Zn$_2$Mn$_3$CrO$_8$ in C2/m, monoclinic was studied in r²SCAN+rVV10, where its magnetic moment equals 0.50 μB per atom. Within r²SCAN, MnRhIrSi in F$\bar{4}$3m, cubic is found to have a largest atomic moment of 3.78 μB, a magnetisation of 1.10 T, a size of the spin polarisation at Fermi level of 100 % and a lead of parallel spins over the best other order of 172.3 meV per magnetic atom. Within HSE, K$_2$FeIO$_6$ in Fm$\bar{3}$m, cubic is found to have a band gap by HSE06 of 2.38 eV. Within r²SCAN, RbAlH$_2$ in Cmcm, orthorhombic is found to have a density of 2.23 g/cm³, an energy above competing phases of -2 meV/atom and a cohesive energy of 2.50 eV/atom.